DFT results

Q: What does r2SCAN give for Ti<sub>5</sub>Zn<sub>2</sub> (C2/m)?
A: The magnetic moment per atom is 0.07 μB/atom.

Task: estimate the r²SCAN+U+rVV10 result for MnC2O4·3H2O (Pcca).
Answer: magnetic moment per atom 0.00 μB/atom

Task: estimate the r2SCAN result for Mo<sub>2</sub>Co<sub>3</sub>Ir<sub>3</sub> (Amm2).
Answer: magnetic moment per atom 0.00 μB/atom

Q: What does r2SCAN give for Zr4FeAl (P4/mcc)?
A: The magnetic moment per atom is 0.00 μB/atom.

Task: estimate the r²SCAN+U result for BaBe<sub>2</sub>MnF<sub>8</sub> (C2/m).
Answer: magnetic moment per atom 0.42 μB/atom

Q: What does r2SCAN give for Nb<sub>3</sub>Cr (R-3m)?
A: The magnetic moment per atom is 0.00 μB/atom.

Task: estimate the r2SCAN result for Ti2CoNi9 (P4/mmm).
Answer: magnetic moment per atom 0.36 μB/atom

Q: What does r2SCAN give for Hf<sub>4</sub>NiIr<sub>3</sub> (I4/mmm)?
A: The magnetic moment per atom is 0.04 μB/atom.

Q: What does r²SCAN+U give for Ca<sub>2</sub>NbVO<sub>6</sub> (P2<sub>1</sub>/c)?
A: The magnetic moment per atom is 0.00 μB/atom.

Q: What does r²SCAN+U give for MgMnO2 (R-3m)?
A: The magnetic moment per atom is 0.00 μB/atom.

Q: What does r2SCAN give for cubic Laves phase GdIr<sub>2</sub>?
A: The magnetic moment per atom is 2.35 μB/atom.
In experiments on it, the saturation moment per atom is 2.3 μB (MgCu2 type, 0 K).

Q: What does r²SCAN+U give for Cs<sub>3</sub>WCl<sub>2</sub>F<sub>6</sub> (C2/m)?
A: The magnetic moment per atom is 0.08 μB/atom.

Q: What does r2SCAN give for CoIr<sub>3</sub>Si<sub>2</sub> (Pmc2<sub>1</sub>)?
A: The magnetic moment per atom is 0.00 μB/atom.

Q: What does r2SCAN give for LaCo<sub>2</sub>Cu (R3m)?
A: The magnetic moment per atom is 0.00 μB/atom.

Task: estimate the r²SCAN+U+rVV10 result for FeAuBr<sub>5</sub> (C2/c).
Answer: magnetic moment per atom 0.00 μB/atom

Task: estimate the r2SCAN result for NbMn<sub>4</sub>Al (F-43m).
Answer: magnetic moment per atom 0.00 μB/atom

Q: What does r2SCAN give for cubic Ba2YSnO6 (Fm-3m, cubic)?
A: The magnetic moment per atom is 0.10 μB/atom.

Q: What does r2SCAN give for MgTiSn4 (I4/mcm)?
A: The magnetic moment per atom is 0.00 μB/atom.

Task: estimate the r2SCAN result for Gd<sub>3</sub>Sc<sub>5</sub>O<sub>12</sub> (Ia-3d).
Answer: magnetic moment per atom 0.00 μB/atom

Task: estimate the r2SCAN result for Sr<sub>2</sub>PdAgN (P4/mmm).
Answer: magnetic moment per atom 0.00 μB/atom

Q: What does r²SCAN+U+rVV10 give for KCu2MoCl8 (P-1)?
A: The magnetic moment per atom is 0.08 μB/atom.

Task: estimate the r²SCAN+U+rVV10 result for Li<sub>2</sub>SrMnBr<sub>6</sub> (R3).
Answer: magnetic moment per atom 0.50 μB/atom

Task: estimate the r²SCAN+U result for monoclinic K2UBr4Cl2 (C2/m, monoclinic).
Answer: magnetic moment per atom 0.22 μB/atom

Q: What does r2SCAN give for CrRu6Ga5 (Immm)?
A: The magnetic moment per atom is 0.08 μB/atom.

Q: What does r2SCAN give for KNa<sub>3</sub>RuO<sub>5</sub> (C2/m)?
A: The magnetic moment per atom is 0.00 μB/atom.

Q: What does r²SCAN+U+rVV10 give for CrH<sub>2</sub>P<sub>3</sub>O<sub>10</sub>·2H<sub>2</sub>O (P2/c)?
A: The magnetic moment per atom is 0.14 μB/atom.

Q: What does r2SCAN give for Hf<sub>3</sub>Ti<sub>4</sub>Sn<sub>2</sub> (C2/m)?
A: The magnetic moment per atom is 0.00 μB/atom.

Q: What does r2SCAN give for MnNi<sub>12</sub>Sn<sub>3</sub> (P4/mmm)?
A: The magnetic moment per atom is 0.43 μB/atom.

Q: What does r2SCAN give for NbVCrRu (P4mm)?
A: The magnetic moment per atom is 0.01 μB/atom.

Q: What does r²SCAN+U+rVV10 give for Tl2Ni(H2P2O7)2·2H2O (P-1)?
A: The magnetic moment per atom is 0.06 μB/atom.

Task: estimate the r2SCAN result for Cr<sub>2</sub>Co<sub>9</sub>Ni (P4/mmm).
Answer: magnetic moment per atom 0.69 μB/atom

Task: estimate the r2SCAN result for WNi<sub>3</sub>Rh<sub>2</sub> (Cmmm).
Answer: magnetic moment per atom 0.06 μB/atom